Calculated properties

Zr₃Ag₂Al intermetallic (space group P4/mmm) by r2SCAN meta-GGA → formation enthalpy -0.19 eV atom⁻¹
CoRuAu intermetallic (space group P3m1) by r2SCAN meta-GGA → formation enthalpy 0.20 eV atom⁻¹
Hf₄Sn₂N₃ (hafnium tin nitride) (space group P-3m1) by r2SCAN meta-GGA → formation enthalpy -1.26 eV atom⁻¹
TmCuO2 (space group P63/mmc) by r2SCAN meta-GGA → formation enthalpy -2.68 eV atom⁻¹
MgPdIn intermetallic (space group F-43m) by GGA-PBEsol → formation enthalpy -0.44 eV atom⁻¹
ordered Ag₂Mg₀.₁₂₅Cd₀.₈₇₅SiTeSe₃ (space group Cm), spin-restricted by r2SCAN+rVV10 → formation enthalpy -0.36 eV atom⁻¹
pseudowollastonite-type YSiO₂N (space group C2/c) by r2SCAN meta-GGA → formation enthalpy -2.88 eV atom⁻¹
Mn2FeSn3 (space group Cmmm) by r2SCAN meta-GGA → formation enthalpy -0.02 eV atom⁻¹
Zn4S3Cl2 (space group Pmn21) by r2SCAN+rVV10 → formation enthalpy -1.06 eV atom⁻¹
BaNiC₂ (barium nickel carbide) (space group P4/mmm) by r2SCAN meta-GGA → formation enthalpy -0.12 eV atom⁻¹
triberyllium dinitride (space group Pmma), spin-restricted by r2SCAN meta-GGA → formation enthalpy -1.15 eV atom⁻¹ [expt.: Be3N2 (α, cubic, Ia-3): formation enthalpy = -140.6 kcal/mol (298 K)]
ordered In₀.₅Al₀.₅P (space group Pmc2₁) by r2SCAN meta-GGA → formation enthalpy -0.55 eV atom⁻¹
Sr₃Gd(BO₃)₃ (space group R-3) by HSE06 hybrid DFT → formation enthalpy -3.01 eV atom⁻¹
Ti4Ta3GaAlC6 (space group P2/m) by r2SCAN meta-GGA → formation enthalpy -0.80 eV atom⁻¹
SrSnSiO₅ (space group C2/c) by HSE06 hybrid DFT → formation enthalpy -2.57 eV atom⁻¹
Li₃IrPd₄Cd₄In₄ (space group P4/mmm) by r2SCAN+rVV10 → formation enthalpy -0.45 eV atom⁻¹
AlSiTe3 (space group P-31m) by r2SCAN+rVV10 → formation enthalpy -0.33 eV atom⁻¹
Sr₃As₄Te₄ (space group Pmn2₁) by r2SCAN+rVV10 → formation enthalpy -1.07 eV atom⁻¹
ordered Ba₁.₅Sr₁.₅GaN₃ (space group P-6) by r2SCAN meta-GGA → formation enthalpy -0.72 eV atom⁻¹
titanium(II) oxide (space group P-62m) by GGA-PBEsol → formation enthalpy -2.71 eV atom⁻¹ [expt.: TiO (phase not stated): formation enthalpy = -520 kJ/mol]
La₄Cu₂O₄(SO₄)Se₂ (space group Ccce) by r2SCAN meta-GGA → formation enthalpy -2.58 eV atom⁻¹
Y₃Ru₄Al₁₂ intermetallic (space group P6₃/mmc) by r2SCAN meta-GGA → formation enthalpy -0.72 eV atom⁻¹
MgTiVO₄ (magnesium titanium vanadium oxide) (space group P4₁22) by r2SCAN+U → formation enthalpy -2.95 eV atom⁻¹
germanium(II) fluoride (space group P2₁2₁2₁) by r2SCAN meta-GGA → formation enthalpy -2.18 eV atom⁻¹ [expt.: formation enthalpy = -157.35 kcal/mol (298 K)]
(CH4)8(CS2) (space group C2) by r2SCAN+rVV10 → formation enthalpy -0.21 eV atom⁻¹
Rb2Ag2HfTe4 (space group P42/mcm) by r2SCAN meta-GGA → formation enthalpy -0.89 eV atom⁻¹
Cs₂TiTeS₂ (space group Cmcm) by r2SCAN meta-GGA → formation enthalpy -1.52 eV atom⁻¹
YScIr2 (space group Fm-3m) by r2SCAN meta-GGA → formation enthalpy -0.93 eV atom⁻¹
TmV₁₇B₃₆ (thulium vanadium boride) (space group P6/mmm) by r2SCAN meta-GGA → formation enthalpy -0.76 eV atom⁻¹
In₈CAs₇HS₃₁ (space group P1) by r2SCAN+rVV10 → formation enthalpy -0.27 eV atom⁻¹
KGdO2 (space group R-3m) by HSE06 hybrid DFT → formation enthalpy -2.73 eV atom⁻¹
Ti6BAs2 (space group P-62m) by r2SCAN meta-GGA → formation enthalpy -0.88 eV atom⁻¹